crystal & symmetry & system & theory & remark & log₁₀ c_v for 50% F trapping at 100 °C (c_v in vacancies per host atom) & log₁₀ c_v for 50% F trapping at 400 °C (c_v in vacancies per host atom) & log₁₀ c_v for 50% F trapping at 800 °C (c_v in vacancies per host atom) \\
\hline
Re & P6₃/mmc & one fluorine atom captured by a single vacancy & r2SCAN+rVV10 on rescaled r2SCAN geometries & not checked against measurements & -49.4 & -27.6 & -17.5 \\